Calculated properties

[r2SCAN ΔSCF on r2SCAN+rVV10 geometries] bare a-InGaZnO₄, surface Ga atom (bonded to 3 O, and to F of the adsorbate; 1.6 Å below the adsorbate-free surface's top heavy atom) beside reacted F2 (split into F (on Ga and Zn) and F (on Zn)), coverage 0.86 per nm² (remark: its lab check passed, but had no case like this; one small patch, and a learned potential made the glass; other products may be lower): XPS chemical shift of Ga 2p3/2 from the substrate component = 0.02 eV, Ga 2p3/2 initial-state shift vs. the substrate line = -0.49 eV, final-state component of the Ga 2p3/2 CLS (referenced to the substrate line) = 0.51 eV
[HSE06 (relaxed in HSE06)] interstitial O in amorphous In-Ga oxide (In:Ga = 1:5), at a site where it rests at charge 0 as a peroxide ion, with O bonded to Ga at 1.99 Å, Ga at 2.07 Å, and O bonded to Ga at 1.88 Å, Ga at 2.34 Å (remark: a learned potential made the glass; not checked against measurements, and a related check on crystals missed; one site in one model; a lower form of another sort isn't counted): charge-state transition level (0/-) under the CBM = 1.74 eV, charge-state transition level (-/2-) under the CBM = 2.22 eV, charge-state transition level (0/-) referenced to the VBM = 1.43 eV, charge-state transition level (-/2-) referenced to the VBM = 0.95 eV
[r2SCAN+rVV10//rev-vdW-DF2] the reaction SiH3CH3* → SiH2CH3* + H* on Si-terminated tetragonal WSi2(112) (remark: not checked against measurements): ΔrE for separately adsorbed species = -1.35 eV
[r²SCAN] monoclinic Ba₃Cd₂Sb₄ (No. 12), r2SCAN structure, axes b < c < a (remark: without dispersion, so weakly bound layers or chains may lie too far apart; its Fermi surface is small, so slight doping could change this greatly): Fermi velocity averaged over the Fermi surface = 3.89 ×10⁵ m/s
[optB88-vdW//rev-vdW-DF2] Al adatom overlayer on Ir(211), 1.09 nm² cell (remark: not checked against measurements): E_f per adsorbate at 0.9 nm⁻² (average, referenced to bulk Al) = -2.31 eV, E_f per adsorbate at 3.7 nm⁻² (average, referenced to bulk Al) = -2.22 eV, E_f per adsorbate at 5.5 nm⁻² (average, referenced to bulk Al) = -2.06 eV, E_f per adsorbate at 7.3 nm⁻² (average, referenced to bulk Al) = -1.90 eV, E_f per adsorbate at 11.0 nm⁻² (average, referenced to bulk Al) = -1.72 eV, E_f per adsorbate at 14.6 nm⁻² (average, referenced to bulk Al) = -1.26 eV
[r2SCAN ΔSCF] monoclinic HfO2 (P21/c), Zr on Hf's site next to interstitial H, charge -1, atom: Zr with 1 H at 1.98 Å and 7 O at 2.07 to 2.35 Å, part of the defect (remark: such values missed their lab check, which had only other elements): initial-state contribution to the Zr 3d core-level shift relative to substitutional Zr on the Hf site in charge state 0 = -0.44 eV
[HSE06] α-AlF₃, Zn at the Al position (Zn(Al)) (remark: a lower state may be missing; a further charge may be stable; not checked against measurements): highest stable charge state = 1 e, lowest stable charge state q = -1 e
[PBEsol ΔSCF on r2SCAN+rVV10 geometries] gaseous tungsten hexachloride (WCl6), W atom (bonded to 6 Cl), isolated molecule (remark: its lab check passed, but lacked some of these elements; its calibration, in a metal, may not carry over; functionals disagree widely; less sure for a transition metal in a compound): W 4f7/2 XPS binding energy on the vacuum scale with single-line experimental calibration = 42.62 eV
[transition-state theory on r2SCAN+rVV10] methylated amorphous SiO₂ as a model for SiOCH, with 2.8 Si–CH₃ nm⁻² and 1.4 OH nm⁻², TiI4 adsorbed, 1.45 nm² cell, gas at 10 Pa (remark: not checked against measurements; one patch of a glass that a learned potential made; the slab may have a lower form): log10 of the equilibrium fractional coverage by the intact molecule at 250 °C, ignoring reactions = -8.6
[rev-vdW-DF2] MoO2Cl2 adsorbed on bare β-Mo2N(001), coverage 0.69 per nm², intact (remark: the surface is metastable, as it has a lower form): shortest bond length between an O atom of the adsorbate and an Mo atom of the surface = 1.98 angstrom
[TASK] a Ge vacancy near the interface of pseudomorphic Si0.5Ge0.5 on Si(001), 3.5 Å into the Si0.5Ge0.5 from interface 1, at a site bonded to 2 Ge + 2 Si (remark: one site in one model; shallow levels aren't counted; a nearby site is lower; a lower state of another sort isn't counted): stable charge state q at EF = EV (Si₀.₅Ge₀.₅) = 0.00 e, q (EF at Si₀.₅Ge₀.₅ CBM) = -2 e
[PBEsol] wurtzite Ga0.75Sc0.25N with Gd on 12.5% of the cation sites, stress-free, one quasi-random Ga30Sc12Gd6N48 cell, uniform polarization reversal through the layered hexagonal structure (remark: the same calculation in r2SCAN+rVV10 missed its lab check; real films switch at far lower fields): intrinsic coercive field from the maximum slope of the switching path, forward = 17.0 MV/cm, intrinsic coercive field from the maximum slope of the switching path, backward = 17.5 MV/cm